Simulation summary

1. Pd2AuSe3 [P-3m1, #164]: HISS density of states N(E) averaged over approximately E_F ± 0.4 eV 0.175 states/eV per atom
2. Ca2Pb4Te3Se3 [Pmmm]: DFT (r2SCAN) formation energy from the elements -1.0 eV atom⁻¹
3. cobalt(II) tellurite [Pnma, #62]: DFT (PBEsol) (remark: not the ground state) cell volume per atom 11 A^3/atom
4. TaSnSSe3 [P3m1, #156], neutral Sn antisite on the S site, 24-atom simulation cell, with respect to the elemental phases: rev-vdW-DF2 defect formation energy 2.1 eV
5. ordered CoGe0.2Si0.8 [P4/m, #83], (101) surface, 9.7 Å thick film: r2SCAN+rVV10 density of states N(E) averaged over approximately E_F ± 0.2 eV 0.660 states/eV per atom
6. Co7Pd2Ni5 [P3m1, #156]: EAM (force field) elastic tensor component C44 51.99 GPa, Poisson's ratio (Voigt–Reuss–Hill average) 0.339
7. SnAl2O4 [Ama2, #40], neutral Sn vacancy, 42-atom simulation cell: rMS-RPBEl theoretical widest DOS gap near the Fermi level E_F 2.729 eV, theoretical HOMO-LUMO energy gap ΔE_HL 1.126 eV
8. Sc6MnAs2 [P-62m, #189], (10-10) surface, 18.7 Å thick film: r2SCAN+rVV10 γ_surf 1.3 J/m^2
9. ordered Cs0.5Rb0.5HCl2 [I422, #97], (100) surface, 10.7 Å thick film: DFT (r2SCAN) conduction band minimum below the vacuum level 1.2 eV
10. Pd5InSe [P4/mmm, #123], substitutional Te impurity at the Se site, on 1 of 4 sublattice sites: DFT (r2SCAN) density of states N(E) averaged over approximately E_F ± 0.4 eV 0.399 states/eV per atom
11. BiF2Cl [Cmcm, #63], (001) surface, 10.8 Å thick film: hybrid DFT (HSE06) average nearest-neighbor distance ⟨d_NN⟩ 2.424 Å, film thickness t from the outermost nuclear positions 9.780 Å, shortest interatomic distance 2.299 Å
12. SrPbTeO6 [P312, #149], neutral native O interstitial, 27-atom simulation cell: DFT (r2SCAN) theoretical widest DOS gap near the Fermi level E_F 1.727 eV, theoretical HOMO-LUMO energy gap ΔE_HL 1.727 eV
13. YHOSe [P21/m, #11], (110) surface, 12.5 Å thick film: DFT (PBEsol) γ_surf 0.9 J/m^2
14. Au5Ag2Zn5 [C2/m], Cd substituting for Au (next to 4 Ag, 2 Au and 6 Zn), 1 in 15: hybrid DFT (HSE06) density of states N(E) averaged over approximately E_F ± 0.4 eV 0.234 states/eV per atom
15. ordered Cd0.5Zn0.5In2O4 [C2/m, #12], neutral Li interstitial defect, 28-atom simulation cell: DFT (r2SCAN) largest displacement of a host atom 0.492 Å
16. CoNi3Cu3 [R3m, #160], (11-20) surface, 6.2 Å thick film: GAM magnetic moment 0.6 μB/atom